Task: estimate the DD-r2SCAN result for Sn incorporated on the Zr sublattice (Sn_Zr) in m-zirconium(IV) oxide (overall spin moment 1 μB when the defect charge is -1, 0 μB when it is -2) (remark: one charge is never the lowest (negative U); such values missed their lab check).
Answer: vertical emission energy for radiative capture of an electron by the defect in charge state -1 0.33 eV and optical ionization energy (vertical) for electron detrapping from charge -2 2.59 eV

Task: estimate the HSE result for Ni incorporated on the Y sublattice (Ni_Y) in C-type yttrium sesquioxide (at the Y site with 6 O neighbors (average distance 2.28 Å), spin moment 2 μB in the -1 charge state and 1 μB in the -2 charge state, with the -2 charge state in a metastable structure) (remark: the host also self-traps holes; such energies were too low in their lab check).
Answer: vertical emission energy for radiative hole capture at charge state -2 2.90 eV

Task: estimate the HSE result for Si on Hf's site next to a vacancy of O in HfZrO4 in Pc (on the O site with 2 Hf + 1 Zr neighbours at a mean 2.11 Å, net spin 0 μB at charge 0 and 1 μB at charge -1, in a metastable form at charge 0) (remark: the host also self-traps holes; such energies were too low in their lab check).
Answer: vertical emission energy for radiative hole capture at charge state -1 3.59 eV

Q: What does DD-r2SCAN give for Cu incorporated on the Sn sublattice (Cu_Sn) in tetragonal rutile tin(IV) oxide (overall spin moment 2 μB when the defect charge is -1, 1 μB when it is -2) (remark: such values missed their lab check)?
A: The vertical emission energy for radiative capture of an electron by the defect in charge state -1 is 0.14 eV, the optical ionization energy (vertical) for electron detrapping from charge -2 is 1.97 eV, the vertical emission energy for radiative hole capture at charge state -2 is 2.01 eV and the vertical absorption energy for exciting a valence band electron to the defect at charge -1 is 3.85 eV.